First-principles data

| Formula | System | Functional | Remark | Nearest surface Si distance from adsorbate Mo [angstrom] | Shortest bond from adsorbate Mo to surface Mo [angstrom] | Nearest surface Si distance from adsorbate O [angstrom] | Nearest surface Mo distance from adsorbate O [angstrom] | Internal Mo-Br bond length of the adsorbate [angstrom] | Longest Mo–O bond in the adsorbed species [angstrom] |
|---|---|---|---|---|---|---|---|---|---|
| MoO2Br adsorbed on Si-terminated Mo3Si(110) precovered with 11.8 O per nm² | lateral cell area: 1.35 nm² | rev-vdW-DF2 | the surface itself rearranges; the layer rearranges into a higher form than its reference, and a lower one may exist; the layer has a lower arrangement that the search missed | 2.41 | 2.79 | 1.66 | 2.26 | 2.44 | 2.05 |